Relaxed structures from a DFT study of these cases:
- an As dangling bond (backed by two Ga and one As) with added OH near the interface of Al2O3 on As-terminated GaAs(001)
- an As dangling bond (backed by two Ga and one As) near the interface of Al2O3 on As-terminated GaAs(001)

They can include metastable forms and reference structures, such as a clean host or a free molecule. Learned potentials proposed many of the starting structures, and made any amorphous part.

A periodic cell (Al56As56Ga48H4O79), relaxed in r2SCAN:
243
Lattice="11.3358 0 0 0 11.3358 0 -0.0883 -0.3394 31.3893" pbc="T T T"
As 9.617 3.398 0.024
As 3.604 3.542 0.253
As 1.082 6.509 0.278
As 7.528 7.246 0.343
As 0.854 0.353 0.384
H 0.018 5.452 0.517
As 10.258 10.008 0.57
As 4.853 10.084 0.733
As 6.498 0.542 1.057
Ga 8.531 5.207 1.405
Ga 11.15 2.441 1.621
Ga 5.335 2.701 1.726
Ga 2.665 5.254 1.708
Ga 11.324 8.045 1.813
Ga 5.885 8.111 1.896
Ga 2.738 10.959 1.881
Ga 8.554 10.872 2.211
As 7.053 3.917 3.026
As 9.828 6.611 3.124
As 4.212 6.694 3.072
As 1.302 3.792 3.152
As 4.145 1.102 3.264
As 9.937 1.127 3.341
As 1.421 9.434 3.257
As 7.117 9.437 3.514
Ga 5.632 5.286 4.519
Ga 8.401 2.529 4.613
Ga 11.266 5.241 4.571
Ga 2.847 8.029 4.636
Ga 2.724 2.495 4.678
Ga 0.009 10.925 4.66
Ga 5.6 10.975 4.697
Ga 8.55 7.955 4.752
As 4.217 3.904 6.013
As 1.381 6.636 6.017
As 1.383 1.016 6.091
As 7.041 1.071 6.051
As 9.845 3.889 6.055
As 7.015 6.622 6.08
As 4.193 9.514 6.062
As 9.93 9.496 6.068
Ga 8.476 10.944 7.446
Ga 11.267 2.44 7.462
Ga 5.613 2.482 7.455
Ga 2.8 5.277 7.474
Ga 8.446 5.259 7.513
Ga 0.009 8.083 7.462
Ga 5.635 8.113 7.468
Ga 2.8 10.937 7.506
As 4.228 1.049 8.88
As 9.873 1.022 8.89
As 1.37 3.85 8.875
As 7.027 3.852 8.911
As 4.21 6.712 8.888
As 9.889 6.703 8.874
As 1.386 9.501 8.898
As 7.058 9.536 8.873
Ga 2.799 2.45 10.306
Ga 8.454 2.44 10.316
Ga 5.636 5.311 10.306
Ga 11.287 5.274 10.291
Ga 2.803 8.114 10.332
Ga 8.478 8.117 10.298
Ga 11.288 10.912 10.296
Ga 5.662 10.983 10.296
As 1.381 0.996 11.681
As 4.218 3.907 11.706
As 9.831 3.907 11.714
As 1.373 6.669 11.72
As 7.074 6.704 11.733
As 9.859 9.525 11.741
As 4.232 9.573 11.694
As 7.078 1.03 11.759
Ga 11.245 2.416 13.015
Ga 5.682 2.537 13.106
Ga 11.255 8.053 13.12
Ga 5.678 8.188 13.085
Ga 2.828 10.972 13.144
Ga 2.794 5.281 13.169
Ga 8.442 5.299 13.244
Ga 8.486 10.947 13.222
As 1.348 3.74 14.437
As 9.946 1.065 14.547
As 4.254 1.16 14.482
As 4.281 6.786 14.503
As 1.375 9.464 14.466
As 7.029 9.513 14.622
As 7.028 3.865 14.685
As 9.898 6.699 14.671
Ga 11.223 5.01 15.912
Ga 2.827 8.155 15.93
Ga 0.107 10.951 15.908
Ga 5.657 11.112 15.908
Ga 2.795 2.47 15.985
Ga 5.484 5.289 16.028
Ga 8.529 2.412 16.085
Ga 8.533 8.2 16.128
As 1.917 6.038 17.017
As 9.572 10.124 17.146
As 3.702 10.181 17.161
As 1.85 0.595 17.394
As 3.698 4.314 17.437
As 7.037 1.008 17.544
As 10.115 3.575 17.51
As 7.042 6.679 17.507
H 5.939 2.096 17.711
H 1.432 6.265 18.436
Al 8.702 5.216 18.592
Al 10.051 9.853 19.417
Al 4.26 10.274 19.507
O 9.746 6.128 19.682
Al 6.41 7.408 19.727
O 10.919 8.342 19.961
O 5.088 8.749 20.026
O 5.324 0.304 20.097
O 8.425 10.153 20.129
O 8.194 4.358 20.16
O 2.258 7.516 20.223
O 2.594 10.33 20.18
Al 7.282 0.142 20.297
O 2.744 2.006 20.259
Al 1.495 0.587 20.406
O 5.492 3.266 20.422
Al 1.211 9.091 20.391
O 0.079 10.669 20.405
O 5.143 6.274 20.451
O 8.265 1.621 20.565
Al 4.459 1.812 20.576
O 0.275 1.981 20.604
O 0.369 4.651 20.61
Al 3.959 7.57 20.712
Al 7.255 3.087 20.824
O 2.858 4.706 20.791
Al 1.561 5.935 20.768
O 7.761 7.763 20.793
Al 1.551 3.29 20.925
Al 9.902 4.776 20.92
Al 9.609 7.437 20.913
Al 4.606 4.716 21.133
Al 10 1.679 21.284
Al 7.888 9.254 21.87
O 9.711 3.289 22.064
O 9.624 8.917 22.149
O 7.22 10.941 22.128
O 9.754 6.076 22.167
O 1.087 9.073 22.167
O 1.796 0.638 22.275
O 4.426 1.713 22.348
O 3.78 7.732 22.447
Al 10.954 10.134 22.386
O 10.162 0.416 22.491
O 1.338 6.391 22.491
O 7.023 2.929 22.602
O 4.86 4.561 22.849
O 1.514 3.473 22.867
O 4.165 10.259 22.95
Al 3.425 0.404 23.015
Al 2.085 7.928 23.026
O 6.697 8.541 23.173
Al 4.954 8.823 23.275
Al 8.589 3.088 23.42
Al 5.466 2.616 23.461
Al 1.381 1.831 23.551
Al 1.326 5.083 23.685
Al 7.531 0.248 23.761
Al 9.551 5.968 23.892
O 8.663 1.571 24.227
O 11.228 10.346 24.185
O 6.041 0.966 24.397
O 8.51 4.541 24.364
Al 10.082 0.436 24.514
O 2.77 1.158 24.486
O 8.773 7.422 24.464
O -0.012 1.858 24.565
Al 4.612 5.089 24.58
O 11.118 5.398 24.636
O 2.769 5.64 24.575
O 8.673 10.441 24.571
O 2.066 8.495 24.682
Al 6.751 7.697 24.833
O 4.947 3.35 24.946
O 4.936 8.266 24.949
O 6.298 5.963 25.016
Al 9.13 8.917 25.357
Al 0.79 9.542 25.414
Al 7.515 4.927 25.83
Al 3.495 9.046 25.819
Al 5.647 0.405 26.047
O 4.288 10.628 25.967
Al 2.89 0.583 26.176
Al 0.019 2.035 26.345
O 7.585 8.547 26.277
O 10.736 8.779 26.315
O 10.386 0.536 26.435
Al 2.738 6.076 26.363
O 1.95 10.377 26.375
O 4.153 5.078 26.481
Al 10.837 5.158 26.468
O 9.008 5.654 26.606
Al 4.728 3.422 26.722
O 4.465 1.557 26.849
O 1.738 1.92 26.788
O 10.63 3.5 26.942
O 6.561 3.875 26.948
O 6.976 0.138 27.044
O 1.146 5.652 26.96
O 3.173 7.716 26.974
Al 7.729 8.435 28.01
Al 11.104 8.702 28.148
Al 10.415 0.318 28.192
O 3.721 3.196 28.417
Al 8.849 5.688 28.387
Al 1.749 2.404 28.538
O 7.437 6.759 28.498
O 0.258 10.356 28.635
O 11.237 1.794 28.68
Al 6.813 3.632 28.718
O 10.56 5.535 28.67
O 1.047 7.646 28.709
O 9.399 8.652 28.671
Al 6.944 0.242 28.784
Al 4.439 1.448 28.764
Al 2.978 7.739 28.77
O 8.891 0.012 28.941
O 8.493 4.049 28.871
Al 1.052 5.768 28.904
O 6.197 2.031 29.019
Al 10.553 3.543 29.025
O 5.136 -0.164 29.072
O 2.659 0.926 29.061
O 1.064 3.923 29.139
O 2.91 5.932 29.095
O 7.053 9.525 29.232
O 4.859 7.796 29.286
O 5.654 4.895 29.382
O 2.997 9.458 29.371
Al 1.792 10.76 29.541
Al 3.902 4.524 29.628
Al 6.12 6.589 29.74
Al 4.849 9.562 29.705
Al 8.721 9.886 29.972
O 7.403 0.226 30.773
H 8.023 0.997 30.923

A periodic cell (Al56As56Ga48H4O79), relaxed in r2SCAN:
243
Lattice="11.3358 0 0 0 11.3358 0 -0.0883 -0.3394 31.3893" pbc="T T T"
As 3.545 3.514 0.254
As 1.064 6.51 0.27
As 7.486 7.246 0.311
As 0.806 0.353 0.354
H 11.329 5.453 0.483
As 10.234 9.981 0.557
As 4.802 10.089 0.745
As 6.411 0.559 1.148
Ga 8.469 5.2 1.366
Ga 11.086 2.427 1.59
Ga 5.272 2.733 1.743
Ga 2.619 5.239 1.709
Ga 11.305 7.99 1.845
Ga 5.846 8.087 1.873
Ga 2.681 10.962 1.867
Ga 8.519 10.838 2.244
As 7.015 3.918 3.026
As 1.25 3.77 3.138
As 9.773 6.58 3.118
As 4.171 6.682 3.064
As 4.107 1.084 3.265
As 9.899 1.119 3.335
As 1.377 9.434 3.251
As 7.065 9.403 3.515
Ga 5.595 5.285 4.52
Ga 8.361 2.521 4.609
Ga 11.226 5.221 4.566
Ga 2.809 8.02 4.627
Ga 2.683 2.491 4.675
Ga 11.304 10.919 4.662
Ga 5.564 10.955 4.704
Ga 8.514 7.934 4.752
As 7.005 1.061 6.045
As 4.18 3.897 6.007
As 1.342 6.626 6.006
As 1.35 1.006 6.088
As 9.808 3.876 6.053
As 6.98 6.611 6.085
As 4.153 9.499 6.062
As 9.891 9.486 6.062
Ga 5.579 2.475 7.45
Ga 8.443 10.936 7.444
Ga 11.236 2.433 7.461
Ga 8.415 5.248 7.515
Ga 2.766 5.273 7.469
Ga 5.602 8.105 7.47
Ga 11.313 8.075 7.456
Ga 2.767 10.929 7.507
As 4.198 1.042 8.876
As 9.842 1.013 8.885
As 1.339 3.844 8.87
As 6.995 3.841 8.908
As 4.178 6.704 8.885
As 9.86 6.696 8.869
As 1.354 9.492 8.894
As 7.027 9.53 8.87
Ga 2.772 2.447 10.302
Ga 8.427 2.434 10.313
Ga 5.608 5.306 10.303
Ga 11.261 5.271 10.29
Ga 2.776 8.11 10.33
Ga 8.452 8.113 10.295
Ga 11.261 10.907 10.294
Ga 5.636 10.98 10.294
As 1.356 0.992 11.674
As 4.193 3.903 11.702
As 9.805 3.903 11.708
As 1.35 6.665 11.717
As 7.049 6.7 11.727
As 9.834 9.521 11.738
As 4.208 9.569 11.688
As 7.054 1.026 11.756
Ga 11.224 2.416 13.01
Ga 5.661 2.537 13.104
Ga 11.235 8.052 13.117
Ga 5.658 8.187 13.081
Ga 2.807 10.972 13.139
Ga 2.774 5.28 13.168
Ga 8.42 5.299 13.24
Ga 8.465 10.946 13.221
As 1.329 3.74 14.431
As 9.928 1.066 14.541
As 4.234 1.16 14.475
As 4.265 6.786 14.5
As 1.358 9.463 14.46
As 7.011 9.511 14.617
As 7.009 3.866 14.681
As 9.878 6.699 14.664
Ga 11.207 5.013 15.906
Ga 2.813 8.158 15.925
Ga 0.093 10.952 15.901
Ga 5.641 11.115 15.901
Ga 2.777 2.473 15.981
Ga 5.47 5.293 16.03
Ga 8.515 2.417 16.08
Ga 8.518 8.201 16.127
As 1.898 6.046 17.008
As 9.562 10.124 17.14
As 3.689 10.185 17.157
As 1.835 0.597 17.387
As 3.678 4.321 17.432
As 7.025 1.011 17.531
As 10.103 3.579 17.505
As 7.037 6.68 17.508
H 5.929 2.1 17.698
H 1.415 6.282 18.424
Al 8.706 5.227 18.6
Al 10.052 9.861 19.413
Al 4.26 10.286 19.504
O 9.751 6.139 19.687
Al 6.415 7.421 19.729
O 10.923 8.353 19.952
O 5.089 8.76 20.017
O 5.324 0.318 20.086
O 8.426 10.165 20.116
O 2.743 2.02 20.245
O 8.197 4.375 20.163
O 2.26 7.521 20.218
O 2.594 10.343 20.171
Al 7.284 0.154 20.292
Al 1.494 0.602 20.4
O 5.496 3.279 20.413
Al 1.214 9.1 20.383
O 0.082 10.68 20.396
O 8.266 1.637 20.547
O 5.148 6.286 20.45
Al 4.458 1.827 20.565
O 0.275 1.997 20.597
O 0.373 4.667 20.616
Al 3.961 7.581 20.707
Al 7.259 3.101 20.82
O 2.865 4.718 20.797
Al 1.568 5.946 20.783
O 7.768 7.777 20.79
Al 1.554 3.303 20.928
Al 9.906 4.794 20.934
Al 9.616 7.45 20.919
Al 4.614 4.728 21.134
Al 9.997 1.701 21.275
Al 7.894 9.269 21.868
O 9.71 3.304 22.065
O 9.633 8.937 22.138
O 7.224 10.956 22.113
O 9.76 6.093 22.18
O 1.092 9.084 22.157
O 1.797 0.656 22.265
O 4.42 1.735 22.336
O 3.784 7.749 22.441
Al 10.963 10.157 22.372
O 10.156 0.433 22.473
O 1.348 6.406 22.502
O 7.031 2.942 22.594
O 4.881 4.564 22.847
O 1.519 3.486 22.869
O 4.174 10.276 22.926
Al 3.428 0.419 23.005
Al 2.092 7.949 23.026
O 6.702 8.563 23.166
Al 4.962 8.841 23.265
Al 5.47 2.639 23.444
Al 8.589 3.11 23.427
Al 1.379 1.842 23.551
Al 7.537 0.261 23.745
Al 1.338 5.096 23.697
Al 9.559 5.982 23.913
O 8.662 1.584 24.22
O 11.263 10.394 24.158
O 6.033 0.97 24.36
O 8.517 4.556 24.379
Al 10.083 0.45 24.489
O 2.769 1.162 24.48
O 8.761 7.444 24.452
O 8.689 10.45 24.538
O -0.016 1.872 24.563
Al 4.651 5.098 24.583
O 11.131 5.408 24.646
O 2.804 5.652 24.562
O 2.081 8.538 24.678
Al 6.766 7.719 24.835
O 4.974 3.354 24.945
O 4.944 8.279 24.937
O 6.317 5.982 25.023
Al 9.127 8.93 25.349
Al 0.798 9.589 25.404
Al 3.51 9.039 25.809
Al 7.55 4.972 25.87
Al 5.63 0.411 25.998
O 4.273 10.634 25.95
Al 2.88 0.595 26.173
Al 0.006 2.027 26.346
Al 2.771 6.066 26.344
O 7.585 8.602 26.274
O 10.747 8.812 26.267
O 10.373 0.524 26.415
O 1.931 10.408 26.411
O 4.183 5.077 26.483
Al 10.837 5.159 26.493
O 9.043 5.714 26.593
Al 4.771 3.426 26.723
O 4.471 1.559 26.836
O 1.732 1.932 26.775
O 10.597 3.486 26.936
O 1.195 5.598 26.929
O 6.979 0.152 26.97
O 6.59 3.889 26.951
O 3.19 7.71 26.963
Al 7.757 8.41 28.015
Al 11.079 8.569 28.093
Al 10.396 0.285 28.165
O 3.736 3.178 28.421
Al 8.939 6.006 28.39
O 7.264 6.756 28.393
O 9.45 7.966 28.44
Al 1.72 2.375 28.532
O 11.227 1.762 28.649
O 10.635 5.496 28.591
O 0.151 10.255 28.63
Al 6.943 0.296 28.687
Al 4.443 1.457 28.743
Al 6.871 3.711 28.722
O 1.079 7.598 28.672
Al 2.964 7.727 28.756
O 8.87 0.038 28.933
Al 10.504 3.598 28.95
O 8.514 4.278 28.882
Al 1.095 5.718 28.852
O 2.643 0.896 29.037
O 6.243 2.061 28.975
O 5.162 -0.161 29.057
O 1.065 3.889 29.144
O 2.93 5.912 29.102
O 7.184 9.546 29.24
O 4.809 7.847 29.313
O 5.633 4.885 29.415
O 2.929 9.467 29.352
Al 1.707 10.747 29.484
Al 3.899 4.494 29.636
Al 6.066 6.603 29.693
Al 4.724 9.605 29.723
Al 8.507 10.219 30.253
O 7.393 0.299 30.822
H 7.951 1.136 30.974
As 9.476 3.059 31.367

A periodic cell (Al56As56Ga48H4O79), relaxed in HSE06:
243
Lattice="11.3358 0 0 0 11.3358 0 -0.0883 -0.3394 31.3893" pbc="T T T"
As 9.613 3.409 -0.001
As 3.59 3.536 0.238
As 1.063 6.492 0.257
As 7.536 7.274 0.326
As 0.84 0.355 0.378
H 0.002 5.438 0.521
As 10.263 10.025 0.561
As 4.853 10.098 0.735
As 6.499 0.547 1.04
Ga 8.531 5.222 1.38
Ga 11.149 2.459 1.602
Ga 5.331 2.708 1.713
Ga 2.664 5.26 1.691
Ga 11.32 8.048 1.786
Ga 5.884 8.114 1.884
Ga 2.731 10.968 1.874
Ga 8.552 10.88 2.198
As 7.052 3.927 3.005
As 1.3 3.8 3.138
As 9.822 6.62 3.105
As 4.207 6.701 3.057
As 4.14 1.112 3.25
As 1.412 9.438 3.24
As 9.938 1.139 3.324
As 7.112 9.448 3.5
Ga 5.63 5.292 4.504
Ga 8.396 2.538 4.596
Ga 11.26 5.249 4.555
Ga 2.843 8.036 4.624
Ga 0.003 10.932 4.645
Ga 2.719 2.501 4.668
Ga 8.547 7.963 4.739
Ga 5.594 10.986 4.682
As 7.037 1.079 6.038
As 4.214 3.911 6.001
As 9.841 3.896 6.042
As 1.376 6.642 6.005
As 1.378 1.021 6.081
As 7.011 6.629 6.068
As 4.19 9.522 6.05
As 9.925 9.505 6.057
Ga 5.61 2.489 7.446
Ga 8.471 10.952 7.437
Ga 11.262 2.447 7.452
Ga 2.797 5.284 7.465
Ga 8.443 5.265 7.505
Ga 0.007 8.09 7.452
Ga 5.631 8.12 7.458
Ga 2.796 10.943 7.498
As 9.868 1.029 8.885
As 4.225 1.056 8.874
As 1.366 3.856 8.869
As 7.024 3.858 8.906
As 4.206 6.719 8.882
As 9.887 6.71 8.867
As 1.383 9.507 8.893
As 7.054 9.542 8.867
Ga 8.45 2.447 10.315
Ga 2.796 2.456 10.302
Ga 5.633 5.318 10.303
Ga 11.284 5.281 10.288
Ga 2.799 8.12 10.33
Ga 8.476 8.124 10.293
Ga 11.285 10.92 10.293
Ga 5.659 10.99 10.293
As 1.378 1.003 11.681
As 4.215 3.913 11.705
As 9.827 3.916 11.715
As 1.371 6.675 11.721
As 7.074 6.71 11.731
As 9.855 9.533 11.741
As 4.227 9.581 11.694
As 7.075 1.035 11.76
Ga 11.241 2.423 13.016
Ga 5.679 2.543 13.108
Ga 11.251 8.059 13.119
Ga 5.679 8.196 13.08
Ga 2.823 10.981 13.149
Ga 2.793 5.287 13.172
Ga 8.438 5.306 13.248
Ga 8.483 10.954 13.228
As 1.345 3.748 14.441
As 4.25 1.167 14.489
As 4.285 6.793 14.5
As 1.37 9.471 14.47
As 9.944 1.072 14.555
As 7.026 9.518 14.627
As 7.028 3.867 14.691
As 9.893 6.71 14.677
Ga 11.217 5.02 15.915
Ga 2.827 8.157 15.921
Ga 0.101 10.953 15.918
Ga 5.656 11.117 15.916
Ga 2.789 2.476 15.99
Ga 5.485 5.296 16.027
Ga 8.529 2.416 16.099
Ga 8.53 8.21 16.139
As 1.926 6.042 17.001
As 3.684 10.194 17.156
As 9.539 10.161 17.151
As 1.853 0.593 17.401
As 3.69 4.331 17.431
As 10.12 3.582 17.52
As 7.042 6.677 17.513
As 7.03 1.013 17.558
H 5.934 2.101 17.725
H 1.467 6.305 18.418
Al 8.7 5.215 18.599
Al 10.035 9.856 19.421
Al 4.24 10.272 19.503
O 9.736 6.129 19.694
Al 6.393 7.405 19.731
O 10.899 8.348 19.957
O 5.063 8.74 20.013
O 5.308 0.299 20.096
O 8.409 10.152 20.13
O 8.19 4.354 20.163
O 2.236 7.503 20.236
O 2.574 10.32 20.178
Al 7.273 0.145 20.293
O 2.735 2.004 20.268
Al 1.486 0.584 20.414
O 5.485 3.261 20.429
Al 1.19 9.087 20.397
O 0.067 10.667 20.413
O 5.126 6.272 20.459
O 8.26 1.62 20.568
Al 4.45 1.808 20.581
O 0.267 1.977 20.611
O 0.362 4.649 20.623
Al 3.941 7.567 20.712
Al 7.252 3.085 20.826
O 2.849 4.698 20.805
Al 1.556 5.924 20.795
O 7.744 7.767 20.794
Al 1.541 3.284 20.939
Al 9.892 4.779 20.927
Al 9.591 7.439 20.918
Al 4.597 4.71 21.139
Al 9.992 1.68 21.29
Al 7.876 9.259 21.865
O 9.699 3.289 22.064
O 9.608 8.919 22.144
O 7.212 10.943 22.126
O 9.743 6.078 22.174
O 1.067 9.066 22.169
O 1.792 0.639 22.278
O 4.422 1.709 22.351
O 3.771 7.738 22.445
Al 10.938 10.134 22.381
O 10.155 0.417 22.493
O 1.333 6.388 22.509
O 7.017 2.926 22.601
O 1.499 3.471 22.878
O 4.854 4.548 22.853
Al 3.419 0.406 23.019
Al 2.078 7.931 23.022
O 4.147 10.257 22.956
O 6.685 8.548 23.173
Al 4.944 8.828 23.277
Al 8.579 3.087 23.418
Al 5.46 2.62 23.457
Al 1.372 1.827 23.554
Al 1.315 5.08 23.698
Al 7.529 0.252 23.755
Al 9.541 5.964 23.9
O 8.66 1.572 24.223
O 11.215 10.342 24.18
O 6.042 0.964 24.398
O 8.494 4.539 24.36
Al 10.075 0.435 24.512
O 2.762 1.16 24.484
O 8.765 7.422 24.463
O -0.016 1.849 24.573
Al 4.605 5.081 24.583
O 11.105 5.391 24.645
O 2.764 5.629 24.579
O 8.668 10.445 24.568
O 2.059 8.497 24.676
Al 6.745 7.702 24.829
O 4.953 3.348 24.947
O 4.932 8.274 24.948
O 6.288 5.968 25.011
Al 9.126 8.919 25.346
Al 0.784 9.543 25.403
Al 7.5 4.929 25.824
Al 3.486 9.051 25.811
Al 5.641 0.406 26.046
O 4.28 10.633 25.965
Al 2.886 0.58 26.17
O 7.585 8.55 26.27
O 10.733 8.782 26.304
O 10.379 0.533 26.436
Al 0.016 2.025 26.352
Al 2.736 6.073 26.362
O 1.949 10.372 26.361
O 4.148 5.073 26.473
Al 10.828 5.152 26.481
O 8.995 5.642 26.597
Al 4.727 3.42 26.72
O 4.458 1.557 26.843
O 1.735 1.91 26.785
O 10.629 3.492 26.947
O 6.551 3.882 26.946
O 6.962 0.137 27.049
O 1.144 5.649 26.952
O 3.168 7.717 26.965
Al 7.731 8.439 28
Al 11.104 8.704 28.132
Al 10.409 0.317 28.192
O 3.719 3.196 28.406
Al 8.836 5.681 28.374
Al 1.751 2.401 28.531
O 7.435 6.766 28.489
O 10.553 5.529 28.635
O 0.253 10.354 28.63
O 11.241 1.789 28.672
Al 6.796 3.637 28.715
O 1.04 7.644 28.696
O 9.404 8.646 28.655
Al 6.934 0.227 28.786
Al 4.436 1.446 28.754
Al 2.967 7.74 28.758
O 8.892 0.013 28.948
O 8.47 4.058 28.874
Al 1.048 5.766 28.889
O 6.182 2.033 29.01
Al 10.562 3.541 29.008
O 5.126 -0.169 29.072
O 2.657 0.927 29.059
O 1.064 3.922 29.125
O 2.903 5.935 29.084
O 7.071 9.533 29.221
O 4.847 7.808 29.285
O 5.643 4.906 29.382
O 2.976 9.456 29.373
Al 1.78 10.766 29.538
Al 3.894 4.526 29.617
Al 6.114 6.602 29.731
Al 4.814 9.567 29.712
Al 8.737 9.872 29.951
O 7.372 0.252 30.768
H 7.998 1.01 30.906

A periodic cell (Al56As56Ga48H4O79), relaxed in HSE06:
243
Lattice="11.3358 0 0 0 11.3358 0 -0.0883 -0.3394 31.3893" pbc="T T T"
As 3.539 3.505 0.242
As 0.798 0.351 0.349
As 1.053 6.486 0.254
As 7.5 7.272 0.299
H 11.32 5.432 0.489
As 10.245 9.993 0.55
As 4.809 10.095 0.746
As 6.424 0.55 1.14
Ga 8.479 5.213 1.345
Ga 11.092 2.442 1.573
Ga 5.277 2.736 1.73
Ga 2.626 5.239 1.696
Ga 11.31 7.988 1.822
Ga 5.85 8.085 1.865
Ga 2.683 10.966 1.859
Ga 8.532 10.836 2.242
As 7.023 3.925 3.007
As 1.256 3.772 3.128
As 9.776 6.585 3.104
As 4.174 6.683 3.053
As 4.111 1.089 3.25
As 1.377 9.434 3.236
As 9.909 1.128 3.322
As 7.067 9.406 3.506
Ga 5.601 5.285 4.509
Ga 8.364 2.526 4.595
Ga 11.229 5.225 4.554
Ga 2.813 8.024 4.617
Ga 11.308 10.922 4.65
Ga 2.688 2.492 4.667
Ga 8.519 7.937 4.745
Ga 5.566 10.962 4.69
As 7.008 1.066 6.035
As 4.185 3.9 5.999
As 9.812 3.879 6.044
As 1.345 6.629 5.997
As 1.354 1.008 6.081
As 6.983 6.612 6.077
As 4.157 9.504 6.053
As 9.894 9.491 6.054
Ga 5.583 2.479 7.444
Ga -0.019 8.079 7.45
Ga 8.445 10.941 7.438
Ga 11.238 2.436 7.454
Ga 2.77 5.276 7.463
Ga 8.419 5.251 7.511
Ga 5.606 8.109 7.464
Ga 2.771 10.932 7.502
As 4.202 1.046 8.873
As 9.845 1.017 8.883
As 1.343 3.847 8.867
As 6.999 3.844 8.906
As 4.181 6.708 8.882
As 9.864 6.7 8.866
As 1.358 9.495 8.891
As 7.03 9.534 8.867
Ga 8.43 2.437 10.315
Ga 2.776 2.45 10.302
Ga 5.612 5.31 10.303
Ga 11.265 5.274 10.289
Ga 2.779 8.113 10.331
Ga 8.457 8.117 10.293
Ga 11.264 10.911 10.294
Ga 5.639 10.984 10.295
As 1.359 0.997 11.677
As 4.196 3.906 11.704
As 9.808 3.909 11.712
As 1.353 6.668 11.72
As 7.055 6.703 11.727
As 9.836 9.526 11.74
As 4.208 9.575 11.691
As 7.057 1.028 11.76
Ga 11.226 2.42 13.014
Ga 5.664 2.54 13.108
Ga 11.236 8.056 13.12
Ga 5.664 8.193 13.08
Ga 2.808 10.978 13.148
Ga 2.78 5.284 13.174
Ga 8.422 5.302 13.247
Ga 8.469 10.95 13.23
As 1.331 3.744 14.438
As 4.236 1.164 14.485
As 4.274 6.79 14.5
As 1.358 9.467 14.467
As 9.932 1.07 14.552
As 7.013 9.514 14.626
As 7.014 3.865 14.69
As 9.879 6.706 14.673
Ga 11.206 5.019 15.911
Ga 2.818 8.159 15.922
Ga 0.091 10.952 15.915
Ga 5.645 11.117 15.912
Ga 2.777 2.476 15.988
Ga 5.477 5.298 16.032
Ga 8.52 2.417 16.097
Ga 8.521 8.208 16.141
As 1.913 6.047 16.997
As 9.534 10.158 17.148
As 3.678 10.195 17.156
As 1.844 0.594 17.395
As 3.676 4.334 17.427
As 7.023 1.014 17.549
As 10.113 3.582 17.517
As 7.043 6.675 17.517
H 5.928 2.103 17.714
H 1.455 6.314 18.411
Al 8.71 5.223 18.608
Al 10.042 9.863 19.42
Al 4.247 10.281 19.504
O 9.748 6.137 19.701
Al 6.402 7.415 19.736
O 10.91 8.356 19.95
O 5.071 8.748 20.008
O 5.313 0.311 20.09
O 8.416 10.162 20.12
O 8.199 4.369 20.168
O 2.245 7.507 20.232
O 2.581 10.33 20.172
Al 7.281 0.155 20.293
O 2.739 2.014 20.257
Al 1.491 0.596 20.413
O 5.495 3.273 20.424
Al 1.2 9.094 20.392
O 0.075 10.676 20.408
O 5.136 6.282 20.462
O 8.266 1.633 20.555
Al 4.455 1.821 20.573
O 0.273 1.991 20.608
O 0.373 4.662 20.631
Al 3.949 7.576 20.711
Al 7.262 3.097 20.826
O 2.862 4.707 20.813
Al 1.569 5.933 20.809
O 7.756 7.777 20.793
Al 1.549 3.294 20.945
Al 9.903 4.794 20.942
Al 9.605 7.45 20.925
Al 4.61 4.72 21.144
Al 9.995 1.699 21.285
Al 7.887 9.27 21.866
O 9.704 3.302 22.069
O 9.623 8.935 22.136
O 7.222 10.954 22.113
O 9.755 6.092 22.188
O 1.077 9.074 22.162
O 1.799 0.655 22.273
O 4.42 1.732 22.343
O 3.78 7.755 22.443
Al 10.953 10.153 22.372
O 10.155 0.431 22.479
O 1.35 6.402 22.52
O 7.031 2.94 22.597
O 1.511 3.48 22.883
O 4.88 4.551 22.855
O 4.163 10.274 22.935
Al 3.429 0.42 23.012
Al 2.09 7.95 23.027
O 6.696 8.566 23.169
Al 4.957 8.844 23.27
Al 5.469 2.642 23.443
Al 8.585 3.108 23.43
Al 1.376 1.835 23.557
Al 7.539 0.262 23.742
Al 1.335 5.091 23.711
Al 9.555 5.977 23.921
O 8.663 1.583 24.218
O 11.254 10.385 24.158
O 6.037 0.966 24.358
O 8.51 4.552 24.381
Al 10.081 0.445 24.491
O 2.766 1.163 24.482
O 8.76 7.441 24.453
O 8.688 10.452 24.538
O -0.015 1.86 24.572
Al 4.65 5.088 24.59
O 2.804 5.639 24.569
O 11.126 5.4 24.652
O 2.078 8.537 24.677
Al 6.764 7.721 24.834
O 4.945 8.286 24.94
O 4.987 3.351 24.95
O 6.314 5.985 25.023
Al 9.127 8.93 25.343
Al 0.795 9.587 25.401
Al 3.504 9.042 25.806
Al 7.544 4.975 25.869
O 4.267 10.636 25.949
Al 5.624 0.411 25.993
Al 2.879 0.59 26.172
Al 2.773 6.062 26.347
O 7.591 8.601 26.27
O 10.746 8.812 26.264
O 10.37 0.519 26.419
Al 0.006 2.016 26.354
O 1.933 10.401 26.403
O 4.183 5.07 26.478
Al 10.836 5.151 26.5
O 9.042 5.704 26.588
Al 4.776 3.424 26.726
O 4.469 1.557 26.833
O 1.731 1.92 26.777
O 10.603 3.478 26.941
O 1.195 5.595 26.925
O 6.968 0.148 26.966
O 6.588 3.895 26.953
O 3.189 7.708 26.958
Al 7.765 8.406 28.009
Al 11.078 8.564 28.087
Al 10.393 0.282 28.167
O 3.749 3.177 28.413
Al 8.936 5.999 28.382
O 7.265 6.758 28.388
O 9.453 7.956 28.433
Al 1.716 2.365 28.53
O 11.231 1.754 28.646
O 10.635 5.49 28.577
O 0.146 10.25 28.629
Al 6.939 0.288 28.677
Al 4.447 1.457 28.736
Al 6.867 3.714 28.721
O 1.079 7.595 28.667
Al 2.961 7.726 28.749
Al 1.096 5.715 28.843
O 8.866 0.049 28.937
Al 10.513 3.598 28.945
O 8.507 4.285 28.884
O 2.645 0.896 29.037
O 6.245 2.059 28.969
O 5.161 -0.162 29.059
O 1.069 3.884 29.134
O 2.93 5.912 29.092
O 7.196 9.55 29.224
O 4.804 7.852 29.314
O 5.634 4.891 29.421
O 2.922 9.465 29.352
Al 1.703 10.748 29.479
Al 3.9 4.494 29.628
Al 6.068 6.611 29.689
Al 4.712 9.607 29.723
Al 8.507 10.22 30.246
O 7.386 0.291 30.829
H 7.935 1.124 30.965
As 9.477 3.065 31.349
